- amorphous 2:3:1 indium-gallium-zinc oxide, Ga atom (bonded to 4 O; 3.39 Å from the defect) at interstitial H (charge -1; as a hydroxyl; nearest metals Ga at 2.6 Å, Ga at 2.6 Å, Ga at 2.8 Å, Ga at 3.4 Å and Zn at 3.4 Å): DFT-r2SCAN (remark: such values missed their lab check; a learned potential made the glass; it may ionize in a larger cell; metals trap two of the electrons, and in HSE06 such forms are almost never as stable as charge +1) ⁷¹Ga C_Q 25.9 MHz, EFG tensor asymmetry 0.44
- amorphous Ga-Zn oxide (Ga:Zn = 2:1), Ga atom (bonded to 4 O; 3.93 Å from the defect) at an O vacancy with one H 4.1 Å away (charge -1; as H on metal; the missing O was bonded to 2 Ga and 1 Zn; the metals nearest to the vacant site are Zn at 1.3 Å, Ga at 1.4 Å, Ga at 2.5 Å, Ga at 3.3 Å and Ga at 3.7 Å): DFT-r2SCAN (remark: such values missed their lab check; a learned potential made the glass; metals trap two of the electrons; includes a lasting rearrangement of the glass) ⁷¹Ga C_Q -10.6 MHz, EFG tensor asymmetry 0.45
- amorphous indium gallium oxide with an atomic In:Ga ratio of 1:2, Ga atom (neighbours O at 1.82, 1.84, 1.85 and 1.87 Å; nearest metal Ga at 3.01 Å; 2.05 Å from the defect) at an O vacancy (charge +2; the missing O was bonded to 1 In and 2 Ga; nearest metals Ga at 2.0 Å, Ga at 2.1 Å, In at 2.2 Å, Ga at 3.3 Å and Ga at 3.5 Å): LAK on r2SCAN geometries (remark: such values missed their lab check; a learned potential made the glass) ⁷¹Ga C_Q 15.8 MHz, EFG tensor asymmetry 0.43
- amorphous indium gallium oxide with an atomic In:Ga ratio of 2:1, Ga atom (bonded to 5 O; 3.11 Å from the defect) at interstitial H (charge -1; as H on metal; nearest metals In at 1.8 Å, In at 1.8 Å, Ga at 3.0 Å, Ga at 3.1 Å and In at 3.3 Å): HSE06 on r2SCAN geometries (remark: such values missed their lab check; a learned potential made the glass; usually not the lowest form at this charge) ⁷¹Ga C_Q 25.6 MHz
- amorphous indium gallium oxide with an atomic In:Ga ratio of 1:1, Ga atom (bonded to 4 O; 3.42 Å from the defect) at interstitial H (charge -1; as a hydroxyl; nearest metals Ga at 2.3 Å, Ga at 2.6 Å, In at 2.6 Å, In at 2.9 Å and Ga at 3.1 Å): LAK on r2SCAN geometries (remark: such values missed their lab check; a learned potential made the glass; metals trap two of the electrons, and in HSE06 such forms are almost never as stable as charge +1; includes a lasting rearrangement of the glass) ⁷¹Ga C_Q 12.3 MHz
- amorphous gallium zinc oxide with an atomic Ga:Zn ratio of 1:1, Ga atom (bonded to 4 O; 3.75 Å from the defect) at an O vacancy (charge +2; the missing O was bonded to 4 Zn; nearest metals Zn at 2.3 Å, Zn at 2.5 Å, Zn at 2.7 Å, Zn at 2.7 Å and Ga at 3.3 Å): LAK on r2SCAN geometries (remark: such values missed their lab check; a learned potential made the glass) ⁷¹Ga C_Q 20.7 MHz
- amorphous gallium zinc oxide with an atomic Ga:Zn ratio of 1:5, Ga atom (bonded to 5 O; to 4 O without the defect; 3.39 Å from the defect) at an O vacancy holding one H (charge +1; as H on metal; the missing O was bonded to 2 Ga and 1 Zn; nearest metals Ga at 1.7 Å, Zn at 2.0 Å, Ga at 2.9 Å, Zn at 3.1 Å and Ga at 3.4 Å): HSE06 on r2SCAN geometries (remark: such values missed their lab check; a learned potential made the glass) ⁷¹Ga C_Q -24.0 MHz
- Ga$_{2}$O$_{3}$ in the amorphous phase, Ga atom (bonded to 4 O and 1 H; to 5 O without the defect; 2.08 Å from the defect) at an O vacancy holding one H (charge +1; as H on metal; the missing O was bonded to 3 Ga; nearest metals Ga at 1.9 Å, Ga at 2.1 Å, Ga at 2.1 Å, Ga at 3.0 Å and Ga at 3.2 Å): DFT-r2SCAN (remark: such values missed their lab check; a learned potential made the glass) ⁷¹Ga C_Q -19.4 MHz, EFG tensor asymmetry 0.87
- amorphous 2:1:3 indium-gallium-zinc oxide, Ga atom (bonded to 4 O; 3.68 Å from the defect) at interstitial H (charge +1; as a hydroxyl; nearest metals In at 2.5 Å, In at 2.7 Å, In at 2.8 Å, Zn at 2.9 Å and Zn at 3.1 Å): LAK on r2SCAN geometries (remark: such values missed their lab check; a learned potential made the glass; the sign means little, as η is near 1) ⁷¹Ga C_Q 11.8 MHz
- amorphous indium gallium oxide with an atomic In:Ga ratio of 1:5, Ga atom (bonded to 5 O; 3.62 Å from the defect) at an O vacancy holding one H (charge -1; as H on metal; the missing O was bonded to 1 In and 2 Ga; nearest metals Ga at 1.3 Å, Ga at 2.0 Å, In at 2.2 Å, Ga at 3.5 Å and Ga at 3.6 Å): HSE06 on r2SCAN geometries (remark: such values missed their lab check; a learned potential made the glass; metals trap two of the electrons, and in HSE06 such forms are almost never as stable as charge +1) ⁷¹Ga C_Q 13.7 MHz
- amorphous gallium zinc oxide with an atomic Ga:Zn ratio of 5:1, Ga atom (bonded to 4 O at 1.80 to 1.92 Å), defect-free, quenched sample 5: LAK on r2SCAN geometries (remark: such values missed their lab check; a learned potential made the glass) ⁷¹Ga C_Q 18.6 MHz
- amorphous 1:3:6 indium-gallium-zinc oxide, Ga atom (bonded to 4 O at 1.81 to 1.90 Å), defect-free, quenched sample 7: LAK on r2SCAN geometries (remark: such values missed their lab check; a learned potential made the glass; the sign means little, as η is near 1) ⁷¹Ga C_Q -12.3 MHz
- amorphous 1:4:1 indium-gallium-zinc oxide, Ga atom (bonded to 4 O; 3.08 Å from the defect) at an O vacancy holding one H (charge +1; as H on metal; the missing O was bonded to 1 In and 2 Ga; nearest metals Ga at 2.0 Å, In at 2.1 Å, Ga at 2.2 Å, Ga at 3.1 Å and In at 3.6 Å): HSE06 on r2SCAN geometries (remark: such values missed their lab check; a learned potential made the glass) ⁷¹Ga C_Q 22.3 MHz
- amorphous 1:2:1 indium-gallium-zinc oxide, Ga atom (bonded to 5 O; 3.34 Å from the defect) at an O vacancy holding one H (charge +1; as H on metal; the missing O was bonded to 2 In, 1 Ga and 1 Zn; nearest metals Zn at 2.0 Å, In at 2.2 Å, In at 2.3 Å, Ga at 2.5 Å and In at 3.3 Å): DFT-r2SCAN (remark: such values missed their lab check; a learned potential made the glass) ⁷¹Ga C_Q 13.1 MHz, EFG tensor asymmetry 0.57
- amorphous In-Ga-Zn oxide (In:Ga:Zn = 3:2:1), Ga atom (bonded to 4 O; 3.48 Å from the defect) at an O vacancy holding one H (charge -1; as H on metal; the missing O was bonded to 1 In, 2 Ga and 1 Zn; nearest metals Ga at 1.8 Å, In at 1.9 Å, Ga at 2.3 Å, Zn at 2.3 Å and Ga at 3.5 Å): HSE06 on r2SCAN geometries (remark: such values missed their lab check; a learned potential made the glass; metals trap two of the electrons, and in HSE06 such forms are almost never as stable as charge +1) ⁷¹Ga C_Q -12.1 MHz
- amorphous gallium zinc oxide with an atomic Ga:Zn ratio of 1:2, Ga atom (with a share of the trapped electrons; neighbours O at 1.88, 1.95 and 1.97 Å; nearest metal Zn at 2.40 Å; 5.83 Å from the defect) at interstitial H (charge -1; as a hydroxyl; nearest metals Zn at 2.2 Å, Zn at 2.4 Å, Zn at 2.5 Å, Zn at 2.6 Å and Zn at 2.7 Å): DFT-r2SCAN (remark: such values missed their lab check; a learned potential made the glass; metals trap two of the electrons, and in HSE06 such forms are almost never as stable as charge +1; includes a lasting rearrangement of the glass) ⁷¹Ga C_Q -31.1 MHz, EFG tensor asymmetry 0.51